Computed values

Compound & Space group & System & Method & Remark & Result \\
\hline
Cu3Au-type Pt3In & - & - & HSE12 & - & density of states within about 0.4 eV of the Fermi level 0.534 states/eV per atom \\
orthorhombic ScTiNi & Pnma & Ta_Sc, 1-in-8 replacement & DFT-HSE06 & - & density of states within about 0.4 eV of the Fermi level 0.441 states/eV per atom \\
monoclinic ordered Zr0.5Ti0.5Se2 & P2/m & S_Se (next to 2 Ti and 1 Zr), 1-in-16 replacement & DFT (LDA) & - & density of states within about 0.4 eV of the Fermi level 0.286 states/eV per atom \\
hexagonal Mg15Bi & P-6m2 & neutral N_i, supercell of 32 atoms & SCAN & - & density of states within about 0.4 eV of the Fermi level 0.401 states/eV per atom \\
orthorhombic Sr3LaTaAl3O12 & Amm2 & - & HISS & - & density of states within about 0.4 eV of the Fermi level 0.277 states/eV per atom \\
Mg6Ir & Cmcm & neutral C interstitial, 42-atom cell & DFT-HSE06 & - & density of states within about 0.4 eV of the Fermi level 0.355 states/eV per atom \\
cubic ZrPtPdIn & F-43m & neutral Pt_In, supercell of 32 atoms & DFT-HSE06 & - & density of states within about 0.4 eV of the Fermi level 0.458 states/eV per atom \\
SrYPb6 & Fm-3m & - & DFT-PBEsol & - & density of states within about 0.4 eV of the Fermi level 0.494 states/eV per atom; shear modulus (Hill average) 17.15 GPa; Young's modulus (Hill average) 46.06 GPa; highest zone-centre vibration of the computed cell 137.0 cm⁻¹; Poisson's ratio (Hill average) 0.343; longitudinal speed of sound in a polycrystal 2.650 km/s \\
cubic TiCoNiZn & F-43m & Pd_Co, 1-in-8 replacement & MVS & - & density of states within about 0.4 eV of the Fermi level 0.581 states/eV per atom; spin polarisation near the Fermi level 17.67 % \\
LaPt4Zn2Al & R-3m & neutral Pt vacancy (4-fold site), 32-atom cell & DFT-PBEsol & - & density of states within about 0.4 eV of the Fermi level 0.418 states/eV per atom \\
orthorhombic MgMnHfSe4 & Imma & Ag_Mn, 1-in-4 replacement & DFT-PBEsol & doubtful: the moment doesn't fit the electron count, so bands are partly filled on this k-mesh & density of states within about 0.4 eV of the Fermi level 0.208 states/eV per atom; spin polarisation near the Fermi level 6.11 %; net spin moment of the cell 5.533 μB; largest spin moment on one atom 4.213 μB \\
tetragonal Ta3RhPt2 & P4/mmm & - & optB86b-vdW & - & density of states within about 0.4 eV of the Fermi level 0.660 states/eV per atom \\
FeCu2Al4 & Fmmm & - & TM & - & density of states within about 0.4 eV of the Fermi level 0.489 states/eV per atom \\
rhombohedral Zr2Ir3In2 & R-3m & neutral Vac_Ir (11-fold site), supercell of 28 atoms & r2SCAN+D3(BJ)-ATM & - & density of states within about 0.4 eV of the Fermi level 0.348 states/eV per atom \\
rhombohedral MgNi6Ga8 & R-3 & neutral Ni_i, supercell of 30 atoms & DFT (LDA) & - & density of states within about 0.4 eV of the Fermi level 0.361 states/eV per atom \\
monoclinic La2Y3ScTe6 & C2/m & - & DFT-r2SCAN & - & density of states within about 0.4 eV of the Fermi level 0.698 states/eV per atom; shear modulus (Hill average) 24.48 GPa; Young's modulus (Hill average) 64.95 GPa; Poisson's ratio (Hill average) 0.327 \\
TiAl3-type Pd3In & I4/mmm & Pt_In, 1-in-8 replacement & HSE03 & - & density of states within about 0.4 eV of the Fermi level 0.480 states/eV per atom \\
monoclinic Hf8C4N3 & C2/m & neutral O_i, supercell of 30 atoms & DFT-PBEsol & - & density of states within about 0.4 eV of the Fermi level 0.237 states/eV per atom \\
trigonal TaSi2 & P3112 & Bi_Si, 1-in-18 replacement & DFT-HSE06 & - & density of states within about 0.4 eV of the Fermi level 0.247 states/eV per atom \\
monoclinic BaSbAs & P21/m & - & DFT-r2SCAN & - & density of states within about 0.4 eV of the Fermi level 0.305 states/eV per atom \\
tetragonal FeRh2S4 & I41/amd & - & r2SCAN+SOC & - & density of states within about 0.4 eV of the Fermi level 0.609 states/eV per atom \\
triclinic ordered PtS0.25Se1.25Te0.5 & P1 & neutral Se_Pt (site 4 of 4), supercell of 24 atoms & DFT-HSE06 & - & density of states within about 0.4 eV of the Fermi level 0.172 states/eV per atom \\
orthorhombic URuB4 & Cmmm & neutral Vac_B (site 2 of 3), supercell of 24 atoms & DFT-r2SCAN & - & density of states within about 0.4 eV of the Fermi level 0.617 states/eV per atom; spin polarisation near the Fermi level 46.75 %; net spin moment of the cell 6.85 μB; largest spin moment on one atom 1.510 μB \\
orthorhombic Ta3AlC & Cmcm & Hf_Ta (15-fold site), 8.33% Hf substitution & SG4 & - & density of states within about 0.4 eV of the Fermi level 0.404 states/eV per atom \\